{"formula": "RuSc4Te", "sg": "No. 11", "xc": "DFT-r2SCAN", "3d-projected local density of states at the Fermi level per eV per scandium atom": 0.88, "4d-projected local density of states at the Fermi level per eV per ruthenium atom": 0.22, "5s-projected local density of states at the Fermi level per eV per tellurium atom": 0.011, "5p-projected local density of states at the Fermi level per eV per tellurium atom": 0.071}
{"formula": "Ga6Ti5Sc", "sg": "No. 12", "xc": "DFT-r2SCAN", "mean atoms-in-molecules (AIM) basin volume for Sc [Å³]": 11.2, "mean atoms-in-molecules (AIM) basin volume for Ti [Å³]": 12.2, "mean atoms-in-molecules (AIM) basin volume for Ga [Å³]": 19.9}